Computed values

We ran r2SCAN+rVV10 on ordered Ta<sub>5</sub>Se<sub>0.5</sub>S<sub>1.5</sub> [P4mm] and found that its electrons per atom (filled shells, Ta 5d) is 4.0, its band centre from the Fermi level (filled shells, Ta 5d) is -2.41 eV, its electrons per atom (filled shells, Se 4p) is 4.3, its band centre from the Fermi level (filled shells, Se 4p) is -5.11 eV, its electrons per atom (filled shells, S 3p) is 4.4 and its band centre from the Fermi level (filled shells, S 3p) is -5.78 eV.
We ran DFT-r2SCAN on As1 Pt1 V6 [Pm-3] and found that its electrons per atom (filled shells, As 4p) is 3.8 and its band centre from the Fermi level (filled shells, As 4p) is -4.99 eV.
We ran DFT-r2SCAN on Ni1 P3 V2 [C2/m] and found that its electrons per atom (filled shells, V 3d) is 4.0, its band centre from the Fermi level (filled shells, V 3d) is -2.16 eV, its electrons per atom (filled shells, Ni 3d) is 8.8, its band centre from the Fermi level (filled shells, Ni 3d) is -2.66 eV, its electrons per atom (filled shells, P 3p) is 3.7 and its band centre from the Fermi level (filled shells, P 3p) is -4.11 eV.
When BaAg2Bi2O6 [C2/m] is calculated with DFT-r2SCAN, the electrons per atom (filled shells, Ag 4d) is 9.7, the band centre from the Fermi level (filled shells, Ag 4d) is -3.12 eV, the electrons per atom (filled shells, Ba 5p) is 5.9, the band centre from the Fermi level (filled shells, Ba 5p) is -11.94 eV, the electrons per atom (filled shells, Bi 6s) is 1.5 and the band centre from the Fermi level (filled shells, Bi 6s) is -9.36 eV.
When NbPd9Sn2 [P4/mmm] is calculated with DFT-r2SCAN, the electrons per atom (filled shells, Nb 4d) is 3.9, the band centre from the Fermi level (filled shells, Nb 4d) is -3.67 eV, the electrons per atom (filled shells, Pd 4d) is 9.3, the band centre from the Fermi level (filled shells, Pd 4d) is -3.43 eV, the electrons per atom (filled shells, Sn 5s) is 1.4 and the band centre from the Fermi level (filled shells, Sn 5s) is -8.07 eV.
When Ti6VBi2 [P-62m] is calculated with DFT-r2SCAN, the electrons per atom (filled shells, Ti 3d) is 3.0, the band centre from the Fermi level (filled shells, Ti 3d) is -1.39 eV, the electrons per atom (filled shells, V 3d) is 4.1, the band centre from the Fermi level (filled shells, V 3d) is -1.58 eV, the electrons per atom (filled shells, Bi 6s) is 1.6 and the band centre from the Fermi level (filled shells, Bi 6s) is -11.92 eV.
When Cr2 Mn1 Na2 O6 [C2/m] is calculated with r2SCAN+U, the electrons per atom (filled shells, Mn 3d) is 4.8, the band centre from the valence band top (filled shells, Mn 3d) is -4.33 eV, the electrons per atom (filled shells, Cr 3d) is 4.1, the band centre from the valence band top (filled shells, Cr 3d) is -1.97 eV, the electrons per atom (filled shells, O 2p) is 5.0 and the band centre from the valence band top (filled shells, O 2p) is -3.26 eV.
We ran DFT-r2SCAN on Cu1 Nd1 O1 Se1 [P4/nmm] and found that its electrons per atom (filled shells, Se 4p) is 4.9 and its band centre from the valence band top (filled shells, Se 4p) is -3.64 eV.
When Sb3 Se1 Zr5 [P6<sub>3</sub>/mcm] is calculated with DFT-r2SCAN, the electrons per atom (filled shells, Zr 4d) is 3.3, the band centre from the Fermi level (filled shells, Zr 4d) is -2.48 eV, the electrons per atom (filled shells, Sb 5s) is 1.5, the band centre from the Fermi level (filled shells, Sb 5s) is -10.56 eV, the electrons per atom (filled shells, Sb 5p) is 3.6 and the band centre from the Fermi level (filled shells, Sb 5p) is -3.92 eV.
When Eu1 Ga2 [Imma] is calculated with DFT-r2SCAN, the electrons per atom (filled shells, Ga 4p) is 2.0 and the band centre from the Fermi level (filled shells, Ga 4p) is -2.85 eV.
When Ba1 Ga1 H5 [P2<sub>1</sub>] is calculated with DFT-r2SCAN, the electrons per atom (filled shells, H 1s) is 1.3 and the band centre from the valence band top (filled shells, H 1s) is -2.10 eV.
We ran r2SCAN+rVV10 on C<sub>12</sub>H<sub>14</sub>Cl<sub>2</sub>N<sub>4</sub>Pd<sub>2</sub> [P2<sub>1</sub>/c] and found that its electrons per atom (filled shells, Pd 4d) is 8.8, its band centre from the valence band top (filled shells, Pd 4d) is -1.95 eV, its electrons per atom (filled shells, C 2p) is 2.8, its band centre from the valence band top (filled shells, C 2p) is -4.77 eV, its electrons per atom (filled shells, N 2p) is 3.7 and its band centre from the valence band top (filled shells, N 2p) is -6.27 eV.